- oxygen vacancy (V_O) in amorphous InGaZnO4 quenched at 270 K/ps, E_F at the CBM, referenced to ½O2: DD-PBE0 (remark: a learned potential made the glass; not checked against measurements; some of its traps are shallow in r2SCAN, and may ionise in a larger cell) σ of the defect formation energy E^f over all sampled sites for q = 0 0.46 eV